| formula | symmetry | case | functional | remark | result |
|---|---|---|---|---|---|
| surface reaction POF<sub>3</sub>_ads → PF<sub>3</sub>_ads + O_ads on single-crystal Mo(110) | - | - | rev-vdW-DF2 | not checked against measurements | reaction energy (each species adsorbed separately) -1.27 eV |
| beta-Ga<sub>2</sub>O<sub>3</sub> | C2/m, monoclinic | substitutional C on the Ga site, tetrahedrally coordinated Ga site, q = +1, C displaced from the site after relaxation, defect density 1e20 cm⁻³, without free-carrier scattering, orientation-averaged | r²SCAN + T-matrix and Boltzmann transport | this method missed its lab check on dopants that give free carriers; the defect's scattering is probably a little low | lattice thermal conductivity at 300 K (with only the defect's force-constant change) 15.0 W/(m K) |
| gas-phase reaction [CaI2]2 → 2 CaI2 | - | - | a collision-limit estimate on r²SCAN-D4//PBE0-D3(BJ) | not checked against measurements | log10 of an upper bound on the high-pressure rate constant in s⁻¹ (200 °C) -3.6; log10 of an upper bound on the high-pressure rate constant in s⁻¹ (300 °C) 0.1; log10 of an upper bound on the high-pressure rate constant in s⁻¹ (400 °C) 2.6 |
| amorphous InGaZnO4 of low density (5.53 g/cm³) | - | Zn atom (bonded to 4 O; to 5 O without the defect; 2.33 Å from the defect) at an O vacancy holding two H (charge +2; as one H on metal and a hydroxyl; the missing O was bonded to 2 In and 2 Zn; nearest metals In at 1.9 Å, In at 2.1 Å, Zn at 2.4 Å, Zn at 3.1 Å and Ga at 3.6 Å) | DFT-r2SCAN | such values missed their lab check; a learned potential made the glass | quadrupole coupling C_Q of ⁶⁷Zn -21.1 MHz; field-gradient asymmetry η 0.14 |
| β-Si3N4 | P63/m | interstitial H, net spin 1 μB at charge 0 and 0 μB at charge -1, in a metastable form at charge 0 | DFT-r2SCAN | one charge is never the lowest (negative U); such energies were too low in their lab check | vertical emission energy if radiative (electron capture at charge 0) 1.92 eV; vertical photoionization energy (hole release from charge 0) 3.07 eV |
| vacancy-compensated Sc-doped Hf<sub>0.5</sub>Zr<sub>0.5</sub>O<sub>2</sub> in the antipolar Pbca structure, 6.25% Sc on cation sites, 1.56% V_O on O sites | - | polar-phase (111) in-plane lattice, ε<sub>∥</sub> = +1%, this phase in its lowest-energy epitaxial orientation, single quasirandom Hf<sub>15</sub>Zr<sub>15</sub>Sc<sub>2</sub>O<sub>63</sub> supercell | DFT-PBEsol | not checked against measurements | shortest edge of the pseudocubic cell 5.033 Å; middle edge of the pseudocubic cell 5.096 Å; longest edge of the pseudocubic cell 5.243 Å |
| gaseous PhCHO⁺ | - | doublet, cation of: benzaldehyde | ωB97X-D3(BJ) | - | highest Hirshfeld spin population on one CH group 0.35; Hirshfeld spin population on the C atom that bears no H 0.14 |
| Al<sub>2</sub>O<sub>3</sub> (amorphous) on MoS<sub>2</sub> (monolayer) | - | Al atom (bonded to 1 F at 1.66 Å and 3 O at 1.74 to 1.81 Å; bonded to the added F; 1.9 Å into the amorphous Al2O3 from the interface) at an O dangling bond (backed by one Al) with F in place of the O (charge 0; 0.8 Å into the amorphous Al2O3 from the interface) in a stack | r²SCAN ΔSCF on HSE06+D3(BJ) geometries | atoms' shifts narrowly missed their lab check; one small model of the interface; the frozen core made Al's shifts 12% off in test molecules | core-level Al 2p binding-energy shift (relative to the mean line inside the amorphous Al2O3 without the defect) 0.84 eV |
| amorphous indium-gallium oxide (1:2 In:Ga) | - | O atom (bonded to 3 Ga; 2.71 Å from the defect) at an O vacancy holding one H (charge -1; as H on metal; the missing O was bonded to 4 Ga; nearest metals Ga at 1.7 Å, Ga at 2.0 Å, Ga at 2.2 Å, Ga at 2.2 Å and Ga at 3.3 Å) | LAK on r²SCAN geometries | such values missed their lab check; a learned potential made the glass; it may ionize in a larger cell; metals trap two of the electrons, and in HSE06 such forms are almost never as stable as charge +1 | quadrupole coupling C_Q of ¹⁷O 6.13 MHz |
| wurtzite-structure Al<sub>0.75</sub>Sc<sub>0.25</sub>N with 16.7% of its cation sites occupied by Y | - | (0001) growth plane, -2% biaxial strain, disorder represented by a single quasi-random Al<sub>28</sub>Sc<sub>12</sub>Y<sub>8</sub>N<sub>48</sub> supercell | DFT (LDA) | not checked against measurements | static permittivity perpendicular to c (at fixed strain) 10.59; static permittivity along c (at fixed strain) 13.77 |
| tetragonal (P42/nmc) HfO2 with Si on 6.25% of the cation sites | - | clamped to the polar phase's (111) plane at 0% biaxial strain, in its own lowest orientation, one quasi-random Hf30Si2O64 cell | DFT-PBEsol | not checked against measurements; the tetragonal cell is distorted, and is tetragonal only on average | mean optical permittivity 5.02 |
| B dopant on the Al sublattice at the (21-30)-plane 180° domain wall in wurtzite AlN | - | IDB*-type boundary kinked every 2½ cells, advancing by displacement of its kinks, defect in the 0 charge state, 123 Å² of wall per defect | r²SCAN+rVV10 | not checked against measurements | binding energy to the wall (positive if they attract) 0.217 eV; size of its energy difference between the two domains 0.000 eV |